Calculated properties

compound, space group, functional, λ at the reflectance dip [nm], reflectance at the local minimum of the reflection spectrum [%]
orthorhombic ScMg5Ga6, No. 71, DFT (r2SCAN), 410, 65
tetragonal Hf2CoIr, No. 123, DFT (r2SCAN), 460, 41
Ca2CuAu3Sn4, P-4m2, DFT (r2SCAN), 600, 43
orthorhombic YAgSi, No. 62, DFT (r2SCAN), 420, 43
cubic YMgAgAl, No. 216, DFT (r2SCAN), 550, 42
tetragonal AcTcPO, No. 129, DFT (r2SCAN), 570, 24
Mg3Si2, P4/mbm, DFT (r2SCAN), 610, 50
hexagonal YFe6Sn6, No. 191, DFT (r2SCAN), 460, 47
hexagonal NaBa3Os2O9, No. 194, DFT (r2SCAN), 740, 13
tetragonal Mg4Cu3Ag, No. 123, DFT (r2SCAN), 690, 70
monoclinic Mg2AuGa, No. 11, DFT (r2SCAN), 480, 63
hexagonal BaAg2Al3, No. 191, DFT (r2SCAN), 460, 51
orthorhombic Sr3Zn4, No. 63, DFT (r2SCAN), 510, 56
orthorhombic Mg4RhSn2, No. 65, DFT (r2SCAN), 450, 50
monoclinic Th6AsSe2S3, No. 12, DFT (r2SCAN), 420, 15
tetragonal LaZnAs2, No. 129, DFT (r2SCAN), 630, 29
cubic LuCu6O8Br, No. 225, DFT (r2SCAN), 570, 25
rhombohedral Ba2AuAt, No. 166, r2SCAN+rVV10, 450, 8
orthorhombic Cu3Zn2Al, No. 65, DFT (r2SCAN), 660, 41
Fe3GaN, R-3m, DFT (r2SCAN), 520, 43
tetragonal Cu3Au12In, No. 123, DFT (r2SCAN), 510, 45
tetragonal ScNi2Zn4, No. 139, DFT (r2SCAN), 550, 47
orthorhombic ZrV2Mo, No. 71, DFT (r2SCAN), 540, 53
tetragonal Y2Cu4GaSi3, No. 115, DFT (r2SCAN), 740, 46
hexagonal Hf4AuAlC2, No. 187, DFT (r2SCAN), 460, 37
Zr5Rh6Zn, Immm, DFT (r2SCAN), 560, 40
tetragonal Y5Ir4Au, No. 123, DFT (r2SCAN), 490, 32
Y2PtGa3, Cm, DFT (r2SCAN), 450, 44
tetragonal SrPtSnSi2, No. 107, DFT (r2SCAN), 480, 47
BaTiSe3, Cmc21, r2SCAN+rVV10, 500, 29
tetragonal LaTiGe, No. 139, DFT (r2SCAN), 490, 41
cubic ScTaFeRu, No. 216, DFT (r2SCAN), 710, 50